{"formula": "B2 Ba2 Mg1 O6", "sg": "R-3m", "case": "missing B atom", "xc": "DFT-HSE06", "remark": "further charges may be stable", "(+1/-1) transition level above the valence band [eV]": 2.21, "(+1/-1) transition level below the conduction band [eV]": 4.40, "(-1/-3) transition level above the valence band [eV]": 2.43, "(-1/-3) transition level below the conduction band [eV]": 4.17}